## NaMn4N4 (I4/m)
r²SCAN results
calculated VBM–CBM gap: 0.00 eV

## Pd3CdTe4 (C2/m, #12)
r2SCAN+rVV10 results
formation energy per atom: -0.30 eV/atom

## CuZrO3 (P21/c)
r²SCAN results
mass per unit volume: 6.00 g/cc
ΔE vs. competing phases: 52 meV atom⁻¹
cohesive energy per atom: 6.12 eV/atom

## InNiBaO4 (P31c, #159)
r2SCAN+U results
volume per atom: 13.2 Å^3/atom

## MnSb2Se5 (P3)
r2SCAN+rVV10 results
volume per atom: 26.8 Å^3/atom

## RhVGe (Pnma, #62), double counting: fixed, bands: r2scan, kelvin: 600
r2SCAN+DMFT at 600 K with a fixed double counting results
percentage of magnetic-ion-derived states at the poorer edge of the DMFT gap Eg, reported as 0 if Eg is zero or set by a wide band: 0.00 %

## ScNiSe (P3, #143)
r2SCAN+rVV10 results
formation energy per atom: -1.21 eV/atom

## MgTiB2O6 (R-3, #148)
r2SCAN+U results
magnetization M: 0.00 Bohr magnetons per atom

## Nb5Se8 (C2/m, #12)
PBEsol+DMFT at 600 K with a fixed double counting, paramagnetic results
band gap of the paramagnetic state from DMFT: 0.0 eV
DMFT mass enhancement: 1.30
DMFT-calculated electronic heat capacity coefficient per f.u.: 11.6 mJ/(mol K²)
largest single-axis instantaneous local moment from dynamical mean-field theory: 1.83 μB
largest screened local moment along one axis from paramagnetic DMFT: 0.59 μB

## V3(BO3)2 (Pnnm), double counting: following, bands: r2scan, kelvin: 600
r2SCAN+DMFT at 600 K, paramagnetic results
PM-phase electronic gap within DMFT: 3.6 eV
largest screened local moment along one axis from paramagnetic DMFT: 2.95 μB
largest single-axis instantaneous local moment from dynamical mean-field theory: 3.01 μB

## CaMo3N5 (Pma2), no spin
r²SCAN results
formation energy per atom: -0.69 eV/atom

## MoCsO3F (P-42_1m, #113)
r2SCAN+rVV10 results
formation energy per atom: -2.50 eV/atom

## MnSc4 (C2/m, #12)
r²SCAN results
mass per unit volume: 3.43 g/cc
ΔE vs. competing phases: 58 meV atom⁻¹
cohesive energy per atom: 3.85 eV/atom
D(EF): 0.96 per eV per atom

## Mn2BaO4 (I4_1/a, #88)
r²SCAN results
site magnetic moment (max.): 3.10 μB
saturation magnetisation μ_0M_s: 0.00 T
ferromagnetic stabilization energy relative to the lowest competing magnetic order: -55 meV per magnetic atom

## InWO (P-3)
r²SCAN results
formation energy per atom: -0.99 eV/atom

## NbIn3S6 (Cm, #8)
r2SCAN+rVV10 results
formation energy per atom: -0.77 eV/atom